formula & space group & system & method & result \\
\hline
Fe2CoGe & F-43m & (110) surface, 6.0 Å film & HSE06 & computed band-gap energy 0.00 eV \\
Sc$_3$Y$_4$(1 0 1) surface & I4/mmm & thickness t = 10.2 Å & optPBE-vdW & electron work function 3.29 eV \\